Calculated properties

Y₃Li₅ (Amm2) / hybrid DFT (HSE06) (remark: doubtful) / transverse speed of sound in a polycrystal 2.240 km/s / elastic Debye temperature 252.5 K
Al₃Co₅Fe₄ (Imm2) / PET-OMat-S (machine-learned potential) / transverse speed of sound in a polycrystal 3.767 km/s / elastic Debye temperature 553.8 K
ordered Co₂HfSi₁.₅Ge₀.₅ (Amm2) / SevenNet-l3i5 (machine-learned potential) / transverse speed of sound in a polycrystal 2.444 km/s / elastic Debye temperature 342.9 K
AgNi₂Pd₃V₆ (C2/m) / MACE-MPA-0 (machine-learned potential) / transverse speed of sound in a polycrystal 2.979 km/s / elastic Debye temperature 415.0 K
ordered Pt₂AgSe₁.₅S₁.₅ (P3m1) / DFT-PBEsol / transverse speed of sound in a polycrystal 1.572 km/s / elastic Debye temperature 197.5 K
InAl4Sb5 (I-4) / DFT-PBEsol / transverse speed of sound in a polycrystal 2.438 km/s / elastic Debye temperature 259.7 K
Ni10HgAu (C2/m) / SevenNet-0 (machine-learned potential) / transverse speed of sound in a polycrystal 2.072 km/s / elastic Debye temperature 302.8 K
Al₃CuRuCo (I4/mmm) / PET-OMat-S (machine-learned potential) / transverse speed of sound in a polycrystal 3.581 km/s / elastic Debye temperature 507.2 K
ZnBeTe₂ (Pna2₁) / DFT-PBEsol / transverse speed of sound in a polycrystal 2.370 km/s / elastic Debye temperature 269.2 K
Co₄FeCr₃ (Fmm2) / PET-OMat-S (machine-learned potential) / transverse speed of sound in a polycrystal 3.772 km/s / elastic Debye temperature 567.5 K
ordered Rb₀.₅K₀.₅MnCl₃ (Cmmm) / DFT (r2SCAN) / transverse speed of sound in a polycrystal 2.397 km/s / elastic Debye temperature 271.4 K
Ni₂Ru₄Lu₃Y₃ (I4/mmm) / PET-OMat-S (machine-learned potential) / transverse speed of sound in a polycrystal 2.160 km/s / elastic Debye temperature 270.2 K
TaAlTiNaO₆ (R3) / SevenNet-0 (machine-learned potential) / transverse speed of sound in a polycrystal 3.337 km/s / elastic Debye temperature 485.7 K
MoW2Pt6Cu3 (Cmmm) / PET-OMat-S (machine-learned potential) / transverse speed of sound in a polycrystal 2.308 km/s / elastic Debye temperature 313.8 K
Ru₄Nb₄C₃N (I4mm) / DFT-PBEsol / transverse speed of sound in a polycrystal 4.272 km/s / elastic Debye temperature 617.8 K
HfV4W4 (Imm2) / PET-MAD-S 1.6 (machine-learned potential) / transverse speed of sound in a polycrystal 2.272 km/s / elastic Debye temperature 304.8 K
ordered ZrFe₄Si₁.₅Ge₀.₅ (Amm2) / MACE-MPA-0 (machine-learned potential) / transverse speed of sound in a polycrystal 3.201 km/s / elastic Debye temperature 453.4 K
Sc5GeSe2S3 (C2/m) / DFT (r2SCAN) / transverse speed of sound in a polycrystal 3.704 km/s / elastic Debye temperature 443.9 K
ordered Cs₀.₂₅K₀.₇₅AcCl₄ (R3̄m) / PET-MAD-S 1.6 (machine-learned potential) / transverse speed of sound in a polycrystal 1.678 km/s / elastic Debye temperature 176.5 K
Sc2CoSiGe (C2/m) / DFT-PBEsol / transverse speed of sound in a polycrystal 3.929 km/s / elastic Debye temperature 514.5 K
Nb₃Ti₃C₂ (Pmm2) / PET-MAD-S 1.6 (machine-learned potential) / transverse speed of sound in a polycrystal 3.389 km/s / elastic Debye temperature 459.6 K
NiCoPt₂Fe₁₀Mn₂ (Imm2) / PET-OMat-S (machine-learned potential) / transverse speed of sound in a polycrystal 2.630 km/s / elastic Debye temperature 377.1 K
Pt4Au4MgAg7 (R3m) / MACE-MPA-0 (machine-learned potential) / transverse speed of sound in a polycrystal 1.589 km/s / elastic Debye temperature 207.1 K
CrFePd5Pt (Amm2) / MACE-MPA-0 (machine-learned potential) / transverse speed of sound in a polycrystal 2.620 km/s / elastic Debye temperature 353.5 K
K3RbAuBr2Cl (Pm) / PET-OMAD-S (machine-learned potential) / transverse speed of sound in a polycrystal 1.471 km/s / elastic Debye temperature 148.5 K
AlCr₅ (P4/mmm) / DFT-PBEsol (remark: doubtful) / transverse speed of sound in a polycrystal 4.247 km/s / elastic Debye temperature 613.6 K
ordered Mg₁.₅Cd₁.₅La₄Ge (I4/mmm) / PET-OMAD-S (machine-learned potential) / transverse speed of sound in a polycrystal 1.424 km/s / elastic Debye temperature 157.2 K
Sn₂Ca₂TeSeO₁₂ (C2) / MACE-MPA-0 (machine-learned potential) / transverse speed of sound in a polycrystal 3.124 km/s / elastic Debye temperature 434.5 K
RhAsTe (Pca2₁) / DFT-PBEsol / transverse speed of sound in a polycrystal 3.037 km/s / elastic Debye temperature 373.3 K
ordered Ga₀.₂₅Al₀.₇₅As₀.₅Sb₀.₅ (Cm) / DFT (r2SCAN) / transverse speed of sound in a polycrystal 2.967 km/s / elastic Debye temperature 331.1 K
V4Cr4Mo (Cm) / SevenNet-l3i5 (machine-learned potential) / transverse speed of sound in a polycrystal 2.638 km/s / elastic Debye temperature 380.4 K
ordered BeHg₀.₅Zn₁.₅S₃ (C2) / DFT-PBEsol / transverse speed of sound in a polycrystal 2.859 km/s / elastic Debye temperature 361.4 K